According to DFT-LDA, In(Hf) in HfSnO4 (I-4m2) (1 out of 5) has a net spin moment of the cell of 1 μB and a largest spin moment on one atom of 0.100 μB.
According to optB88-vdW, Bi(Se) (site 1 of 3) in WMo3Se6Te2 (Cm) (1 out of 12) (remark: doubtful) has a net spin moment of the cell of 0.341 μB and a largest spin moment on one atom of 0.061 μB.